DFT results

1. Mg2N3Nb (space group C2/c): r2SCAN calculated band gap 1.67 eV